DFT results

Task: estimate the WC result for tetragonal La₂CuZnAl₆ (P4mm, #99) (remark: doubtful).
Answer: DOS near EF (about ±0.2 eV) 0.249 states/eV per atom

Task: estimate the BEEF-vdW result for hexagonal LaPdGa (P6̄m2, #187).
Answer: DOS near EF (about ±0.2 eV) 0.849 states/eV per atom and average vF 4.211 10⁵ m/s